First-principles data

optPBE-vdW run on rhombohedral ordered HgS0.25Te0.75 (R3m, No. 160) finished: volume per atom = 34.8 Å^3/atom
r2SCAN meta-GGA run on orthorhombic ordered ScPt2Zn0.5Cd0.5 (Cmmm, No. 65) finished: average DOS within approximately ±0.4 eV of the Fermi level = 0.316 states/eV per atom, frequency of the highest optical mode at Γ in the computed cell = 285.4 cm^-1, ΔH_mix relative to ScPt2Zn (I4/mmm) and ScPt2Cd (I4/mmm) = 8.617 meV per atom
HISS run on LaScPt2 (Amm2) finished: average DOS within approximately ±0.2 eV of the Fermi level = 0.458 states/eV per atom, mean magnitude of the group velocity on the Fermi surface = 4.974 10⁵ m/s
GGA-PBEsol run on rhombohedral Na7BiO6 (R3, No. 146) finished: volume per atom = 13.8 Å^3/atom
HSE06 hybrid DFT run on cubic PtCoZnGa (F-43m, No. 216) (remark: not the ground state) finished: calculated energy gap = 0.00 eV
HSE06 hybrid DFT run on tetragonal BaMoN2 (P4/nmm, No. 129) finished: volume per atom = 16.4 Å^3/atom
PET-OMat-S (machine-learned potential) run on cubic ZrPd2Ga (Fm-3m, No. 225) (remark: without LO-TO splitting) finished: highest optical phonon frequency at Γ = 169 cm^-1
HISS run on VMo (P4/nmm), 4 + 4 superlattice finished: calculated energy gap = 0.00 eV